We ran DFT (r2SCAN) on an O atom (bonded to 1 In and 2 Ga; 3.36 Å from the defect) at interstitial H (charge -1; as H on metal; nearest metals In at 1.7 Å, In at 3.0 Å, Ga at 3.1 Å, Ga at 3.3 Å and Ga at 3.6 Å) in amorphous 2:3:1 indium-gallium-zinc oxide (remark: not checked against measurements; a learned potential made the glass; usually not the lowest form at this charge; without the cell's charged background, about 0.2 eV higher per unit of positive charge; with the core hole its sign may differ) and found that its initial-state O 1s core-level binding energy shift relative to the O average in the defect-free film is -0.22 eV and its initial-state ΔBE(O 1s) vs. the same atom without the defect is 0.04 eV.
We ran DFT (r2SCAN) on an O atom (bonded to 1 In, 1 Ga and 1 Zn; 3.83 Å from the defect) at interstitial H (charge +1; as a hydroxyl; nearest metals In at 2.5 Å, In at 2.6 Å, Ga at 2.9 Å, In at 3.2 Å and In at 3.5 Å) in low-density a-InGaZnO4 (ρ = 5.53 g/cm³) (remark: not checked against measurements; a learned potential made the glass; without the cell's charged background, about 0.2 eV higher per unit of positive charge; with the core hole its sign may differ) and found that its initial-state O 1s core-level binding energy shift relative to the O average in the defect-free film is 0.27 eV and its initial-state ΔBE(O 1s) vs. the same atom without the defect is 0.02 eV.
We ran DFT (r2SCAN) on an O atom (bonded to 1 Ga and 2 Zn; 3.92 Å from the defect) at interstitial H (charge -1; as a hydroxyl; nearest metals Zn at 2.2 Å, Zn at 2.3 Å, Zn at 2.4 Å, Zn at 2.5 Å and Zn at 2.8 Å) in amorphous gallium zinc oxide with an atomic Ga:Zn ratio of 1:1 (remark: not checked against measurements; a learned potential made the glass; metals trap two of the electrons; includes a lasting rearrangement of the glass; without the cell's charged background, about 0.2 eV higher per unit of positive charge; with the core hole its sign may differ) and found that its initial-state O 1s core-level binding energy shift relative to the O average in the defect-free film is -0.59 eV and its initial-state ΔBE(O 1s) vs. the same atom without the defect is 0.08 eV.
When an O atom (bonded to 4 In; 3.86 Å from the defect) at interstitial H (charge -1; as a hydroxyl; nearest metals Ga at 2.3 Å, In at 2.4 Å, In at 2.5 Å, In at 2.7 Å and In at 2.8 Å) in amorphous indium gallium oxide with an atomic In:Ga ratio of 2:1 is calculated with DFT (r2SCAN) (remark: not checked against measurements; a learned potential made the glass; it may ionize in a larger cell; metals trap two of the electrons, and in HSE06 such forms are almost never as stable as charge +1; without the cell's charged background, about 0.2 eV higher per unit of positive charge; with the core hole its sign may differ), the initial-state O 1s core-level binding energy shift relative to the O average in the defect-free film is 0.10 eV and the initial-state ΔBE(O 1s) vs. the same atom without the defect is -0.03 eV.